| Formula | Space group | System | Functional | Result |
|---|---|---|---|---|
| rhombohedral Mn-Ru-Li compound MnRu2Li | #166 | under an applied pressure of 6 GPa | PBEsol | average DOS within approximately ±0.4 eV of the Fermi level 1.000 states/eV per atom; largest local spin magnetic moment μ_spin 1.304 μ_B |
| trigonal W2Re2S5Te3 | #156 | (0001) plane strained biaxially by -1% | rev-vdW-DF2 | average DOS within approximately ±0.4 eV of the Fermi level 0.335 states/eV per atom; energy relative to the unstrained structure 2.747 meV atom⁻¹; half-trace of the in-plane stress tensor (compression negative) -2.268 GPa |
| trigonal Sr3Sc2ZrO9 (strontium scandium zirconium oxide) | #164 | - | SCAN+rVV10 | average DOS within approximately ±0.4 eV of the Fermi level 0.722 states/eV per atom |
| orthorhombic Ag3BiO4 (silver bismuth oxide) | #38 | - | PBEsol | average DOS within approximately ±0.4 eV of the Fermi level 0.551 states/eV per atom; total energy with respect to the I-42m-ordered phase -15.22 meV atom⁻¹ |
| cubic PtPdSb4 (platinum palladium antimonide) | #227 | - | PBEsol | average DOS within approximately ±0.4 eV of the Fermi level 0.338 states/eV per atom; total energy with respect to the P4/mmm-ordered phase 0.754 meV atom⁻¹ |
| In5AlN4P2 | P3m1 | - | SCAN | average DOS within approximately ±0.4 eV of the Fermi level 0.081 states/eV per atom |
| trigonal Ca3Au2Zn2Sb4 (calcium gold zinc antimonide) | #164 | - | WC | average DOS within approximately ±0.4 eV of the Fermi level 0.140 states/eV per atom |
| triclinic WSeTe | #2 | C2/m-ordered | rev-vdW-DF2 | average DOS within approximately ±0.4 eV of the Fermi level 0.278 states/eV per atom |